Cd3BeS3Se (P4/mmm) by DFT (r2SCAN) => density 5.529 g/cm³, mean distance to the nearest neighbour 2.661 Å, lattice constant a 5.424 Å, lattice constant c 5.323 Å, mean distance from the Be site to its 6 nearest neighbours 2.695 Å
MoSn3S2Se6 (P3m1) by r2SCAN+rVV10 => density 5.677 g/cm³, mean distance to the nearest neighbour 2.627 Å, lattice constant a 3.695 Å, lattice constant c 24.49 Å, mean distance from the Mo site to its 6 nearest neighbours 2.556 Å